Computed values

We ran transition-state theory on r2SCAN+rVV10 on the reaction [C4H7O2]* + MoCl5 → Cl* + [C4H7O2]MoCl4 at a full inhibitor layer of butanoic acid (bound by nPrCOOH + OH* → C4H7O2* + H2O; 3.4 per nm²) on amorphous SiO2 with 4.1 OH per nm² (1.45 nm² cell, gas at 10 Pa) (remark: not checked against measurements; an unconfirmed saddle; one patch of a glass that a learned potential made; the separated products may be too high; the slab has a lower form; with estimated vibrations) and found that its log10(net TOF / s⁻¹) at 250 °C, without competing reactions is -7.4, its log10(net TOF / s⁻¹) at 400 °C, without competing reactions is -5.9 and its log10(net TOF / s⁻¹) at 550 °C, without competing reactions is -4.9.